Calculations on a selenium-site vacancy (VSe) in ZnTmCsSe3 [No. 63] (crystallographic site 8f, atomic coordinates (0, 0.38, 0.56)) with r²SCAN+rVV10 with HSE06 band edges (remark: further charges may be stable) yield a number of unpaired electrons in the +2 charge state of 0.00, a number of unpaired electrons in the +1 charge state of 1 and a number of unpaired electrons in the 0 charge state of 0.00.

Calculations on a substitutional sulfur impurity at the fluorine site (SF) in ZnBa2F6 [No. 139] (4c site (0, 0.5, 0)) with r²SCAN with HSE06 band edges (remark: further charges may be stable) yield a number of unpaired electrons in the +2 charge state of 1, a number of unpaired electrons in the +1 charge state of 0.00, a number of unpaired electrons in the 0 charge state of 1 and a number of unpaired electrons in the -1 charge state of 0.00.

With r²SCAN with HSE06 band edges, we obtain for an oxygen-site vacancy (v_O) in VK3O3S [No. 11] (Wyck. 4f, x/a = 0.05, y/b = 0.52, z/c = 0.24) a number of unpaired electrons in the +1 charge state of 1 and a number of unpaired electrons in the 0 charge state of 0.00.

With r²SCAN+rVV10 with HSE06 band edges, we obtain for a substitutional lithium impurity at the beryllium site (LiBe) in SnBeAg2Se4 [No. 121] a number of unpaired electrons in the 0 charge state of 1 and a number of unpaired electrons in the -1 charge state of 0.00.

Calculations on a substitutional nitrogen impurity at the silicon site (NSi) in Mg2Ca2GeSi [No. 99] with r²SCAN with HSE06 band edges yield a number of unpaired electrons in the +1 charge state of 0.00 and a number of unpaired electrons in the 0 charge state of 1.

Calculations on Zn on Sb's site in Li3Zn2SbO6 [C2/m] with r²SCAN with HSE06 band edges (remark: further charges may be stable) yield a number of unpaired electrons in the -2 charge state of 1 and a number of unpaired electrons in the -3 charge state of 0.00.

Calculations on a substitutional boron impurity at the silicon site (BSi) in 21R-silicon carbide (at (0, 0, 0.24), Wyckoff 3a) with r²SCAN with HSE06 band edges (remark: further charges may be stable) yield a number of unpaired electrons in the 0 charge state of 1 and a number of unpaired electrons in the -1 charge state of 0.00.

Calculations on Se on Si's site in Ag2CdSiSe4 [I-42m] with r²SCAN+rVV10 with HSE06 band edges (remark: further charges may be stable) yield a number of unpaired electrons in the 0 charge state of 0.00, a number of unpaired electrons in the -1 charge state of 1 and a number of unpaired electrons in the -2 charge state of 0.00.

Calculations on a tellurium-site vacancy (VTe) in CaSrTeSe [No. 160] with r²SCAN+rVV10 with HSE06 band edges (remark: further charges may be stable) yield a number of unpaired electrons in the +2 charge state of 0.00, a number of unpaired electrons in the +1 charge state of 1 and a number of unpaired electrons in the 0 charge state of 0.00.

With r²SCAN with HSE06 band edges, we obtain for C on O's site in Na2PdP2O7 [C2/c] (site 8f at 0.11 0.22 0.01) a number of unpaired electrons in the +1 charge state of 1, a number of unpaired electrons in the 0 charge state of 0.00 and a number of unpaired electrons in the -1 charge state of 1.

With r²SCAN with HSE06 band edges, we obtain for Mn on Cu's site in CuHg2AlS4 [I-4] (remark: further charges may be stable) a number of unpaired electrons in the +1 charge state of 5.

Calculations on a substitutional niobium impurity at the molybdenum site (NbMo) in MoPr2B2O9 [No. 2] with r²SCAN with HSE06 band edges yield a number of unpaired electrons in the +2 charge state of 1, a number of unpaired electrons in the +1 charge state of 0.00 and a number of unpaired electrons in the -1 charge state of 0.00.

With r²SCAN+rVV10 with HSE06 band edges, we obtain for a substitutional bromine impurity at the selenium site (BrSe) in CsAsSe2 [No. 61] (8c site (0.14, 0.03, 0.42)) a number of unpaired electrons in the +1 charge state of 0.00, a number of unpaired electrons in the 0 charge state of 1 and a number of unpaired electrons in the -1 charge state of 0.00.

Calculations on a substitutional lithium impurity at the calcium site (LiCa) in dolomite calcium magnesium carbonate with r²SCAN with HSE06 band edges (remark: further charges may be stable) yield a number of unpaired electrons in the 0 charge state of 1 and a number of unpaired electrons in the -1 charge state of 0.00.

With r²SCAN with HSE06 band edges, we obtain for Ga on Ge's site in alpha-PbO2-type GeO2 [Pbcn] (remark: further charges may be stable) a number of unpaired electrons in the 0 charge state of 1 and a number of unpaired electrons in the -1 charge state of 0.00.

With r²SCAN+rVV10 with HSE06 band edges, we obtain for a substitutional gallium impurity at the tin site (GaSn) in 1T-tin disulfide a number of unpaired electrons in the +1 charge state of 0.00, a number of unpaired electrons in the 0 charge state of 1 and a number of unpaired electrons in the -1 charge state of 0.00.